DFT results

With DFT-PBEsol, we obtain for SnZrSr2O6 [#127] a calculated VBM–CBM gap of 2.6 eV.
Calculations on VS (vanadium monosulfide) [#63] with DFT (LDA) yield an average DOS within approximately ±0.4 eV of the Fermi level of 0.731 states/eV per atom.